First-principles data

* Ni2AgCu6Sn3 [Imm2], under 20 GPa: PBEsol atomic volume 12.5 Å³/atom